Computed values

Calculations on Zn substituting for Ga in a sheet of GaRhSe3 (substitution level 1/4) with r²SCAN+D3(BJ) (remark: doubtful) yield a WF of 5.7 eV.